r2SCAN predicts that a (110)-oriented surface of Na6CaLaTe2 (sodium calcium lanthanum telluride) [P4/nmm, No. 129] has a surface energy of 0.30 J/m^2. r2SCAN gives a (01-18)-oriented surface of ordered Hf0.5Ti1.5NbMo [R3m, No. 160] a surface energy of 2.22 J/m^2. r2SCAN predicts that the (110) surface of GeSeS [Cc] has a surface energy of 0.17 J/m^2. r2SCAN gives the (10-13) surface of BaMgPdPtO6 [P-31m] (remark: may be polar) a surface energy of 1.32 J/m^2. r2SCAN predicts that a (310)-oriented surface of Lu2Y2C3 (lutetium yttrium carbide) [I213, No. 199] (remark: may be polar) has a surface energy of 1.57 J/m^2. r2SCAN predicts that a (21-31)-oriented surface of hexagonal niobium disilicide has a surface energy of 2.18 J/m^2. r2SCAN gives the (40-1) surface of RbBiSb [C2/m] a surface energy of 0.23 J/m^2. r2SCAN gives a (111)-oriented surface of Ge1 Mn1 O4 [P21/c, No. 14] a surface energy of 1.61 J/m^2. r2SCAN predicts that a (100)-oriented surface of Zr-Nb compound ZrNb8 [I4/mmm, No. 139] has a surface energy of 2.14 J/m^2. r2SCAN gives a (01-12)-oriented surface of Co4Cr2O9 (cobalt chromium oxide) [P321, No. 150] a surface energy of 1.66 J/m^2. r2SCAN+rVV10 predicts that the (001) surface of KAu11Ga20 [P4/mmm] (another cut) has a surface energy of 0.81 J/m^2. r2SCAN+rVV10 gives a (10-11)-oriented surface of Na9 O18 Rh1 Si6 [R3, No. 146] (alternative termination) (remark: perhaps lowered by a distortion) a surface energy of 1.16 J/m^2.